At the ωB97M-V//ωB97X-D3(BJ) level, gaseous CoH(CO) (name: carbonylhydridocobalt) (remark: not checked against measurements; a ground state's spin is unsure) shows an IP_ad of 8.13 eV.
At the ωB97M-V//ωB97X-D3(BJ) level, gaseous As(NCO)2 (name: bis(isocyanato)arsenic) (remark: not checked against measurements) shows an IP_ad of 8.04 eV.
At the ωB97M-V//ωB97X-D3(BJ) level, gaseous Mg(iPr) (name: isopropylmagnesium) (remark: not checked against measurements) shows an IP_ad of 6.27 eV.
At the CCSD(T)//ωB97X-D3(BJ) level, gaseous CF3CH2CHF2 (name: 1,1,1,3,3-pentafluoropropane) (remark: the ion is at best metastable) shows an IP_ad of 12.18 eV.
At the r2SCAN-D4//ωB97X-D3(BJ) level, gaseous AsH (name: arsenic monohydride) shows an IP_ad of 9.79 eV.
According to ωB97M-V//ωB97X-D3(BJ), gaseous CH3CH2CH2CHSH (remark: not checked against measurements) has an IP_ad of 6.65 eV.
According to ωB97M-V//ωB97X-D3(BJ), gaseous MoOClI (name: chloroiodooxomolybdenum) (remark: not checked against measurements) has an IP_ad of 9.08 eV and an adiabatic electron affinity EA_ad of 2.35 eV.
At the ωB97M-V//ωB97X-D3(BJ) level, gaseous Ga(NEtMe) (name: (ethylmethylamido)gallium) (remark: not checked against measurements) shows an IP_ad of 7.29 eV.
According to r2SCAN-D4//ωB97X-D3(BJ), gaseous AlMe2Br (name: bromodimethylaluminium) has an IP_ad of 9.16 eV.
According to ωB97M-V//ωB97X-D3(BJ), gaseous MoF4(SH) (name: tetrafluoro(sulfanyl)molybdenum) (remark: not checked against measurements) has an IP_ad of 9.81 eV.
At the CCSD(T)//ωB97X-D3(BJ) level, gaseous ReMe4 (name: tetramethylrhenium) (remark: not checked against measurements) shows an IP_ad of 6.22 eV, an EA_v of 0.54 eV, an adiabatic electron affinity EA_ad of 0.88 eV and a vertical detachment energy (VDE) of the anion of 0.98 eV.
According to ωB97M-V//ωB97X-D3(BJ), gaseous CH3Si(O)(CH3)OSi(CH3)3 (remark: not checked against measurements) has an AIE (cation rearranges) of 5.73 eV.
According to B2GP-PLYP-D3(BJ)//ωB97X-D3(BJ), gaseous RhClBr2 (name: dibromochlororhodium) (remark: not checked against measurements; a ground state's spin is unsure; the ion may have a lower form) has an IP_ad of 9.30 eV.
According to PBE0-D3(BJ)//ωB97X-D3(BJ), gaseous ZrClBr3 (name: tribromochlorozirconium) (remark: not checked against measurements) has an IP_ad of 10.26 eV, an EA_v of 1.30 eV, an adiabatic electron affinity EA_ad of 1.73 eV and a vertical detachment energy (VDE) of the anion of 2.20 eV.
According to ωB97M-V//ωB97X-D3(BJ), gaseous SiH2(OCH2CF3) (name: dihydrido(2,2,2-trifluoroethoxo)silicon) (remark: not checked against measurements) has an AIE (cation rearranges) of 6.38 eV.
At the ωB97M-V//ωB97X-D3(BJ) level, gaseous W(iPr)Cl4 (name: tetrachloro(isopropyl)tungsten) (remark: not checked against measurements; a ground state's spin is unsure) shows an IP_ad of 8.15 eV.
According to r2SCAN-D4//ωB97X-D3(BJ), gaseous LaI2 (name: lanthanum diiodide) (remark: not checked against measurements) has an IP_ad of 5.92 eV and an adiabatic electron affinity EA_ad of 1.44 eV.
At the r2SCAN-D4//ωB97X-D3(BJ) level, gaseous CF2Cl2 (name: dichlorodifluoromethane) shows an IP_ad of 11.30 eV.
At the ωB97M-V//ωB97X-D3(BJ) level, gaseous iPrCp (name: isopropylcyclopentadienyl radical) (remark: not checked against measurements) shows an AIE (cation rearranges) of 7.05 eV, an EA_v of 1.49 eV and a vertical detachment energy (VDE) of the anion of 1.92 eV.
According to r2SCAN-D4//ωB97X-D3(BJ), gaseous InCl2(OSiH3) (name: dichloro(siloxo)indium) (remark: not checked against measurements; the ion is at best metastable) has an IP_ad of 9.70 eV.
At the B2GP-PLYP-D3(BJ)//ωB97X-D3(BJ) level, gaseous Ir(CO)(PMe3) (name: carbonyl(trimethylphosphine)iridium) (remark: not checked against measurements; includes a large, rough spin-orbit shift) shows an IP_ad of 6.67 eV, an EA_v of 0.75 eV and an adiabatic electron affinity EA_ad of 1.22 eV.
At the ωB97M-V//ωB97X-D3(BJ) level, gaseous TiF (name: titanium monofluoride) (remark: not checked against measurements) shows an IP_ad of 6.82 eV, an EA_v of 0.94 eV, an adiabatic electron affinity EA_ad of 0.97 eV and a vertical detachment energy (VDE) of the anion of 0.99 eV.
According to CCSD(T)//ωB97X-D3(BJ), gaseous NiClBr (name: bromochloronickel) (remark: not checked against measurements; a ground state's spin is unsure) has an IP_ad of 10.84 eV.
According to PBE0-D3(BJ)//ωB97X-D3(BJ), gaseous SnCl2(OiPr) (name: dichloro(isopropoxo)tin) (remark: not checked against measurements; the ion is at best metastable) has an IP_ad of 8.08 eV.